- molybdenum at a Σ5 (001) twist grain boundary in face-centered cubic iridium, 1.35 solute atoms per nm²: DFT (PBEsol) (remark: the same calculation in r2SCAN missed its lab check) most negative segregation energy among the sites, from the most stable site in bulk Ir (negative = attractive) -0.19 eV
- S diffusion along the coincidence interface between Ir (111) and the Al-terminated (0001) face of α-Al₂O₃, matched at 3:1 surface cells, rotated by 30°, Al2O3 strained by -1.1% and -1.1%: DFT (r2SCAN) (remark: this method missed its lab check; an idealized interface; the cell's two interfaces act on each other across the thin layer) energy of the segregated solute minus that at its most stable site in bulk Ir -1.46 eV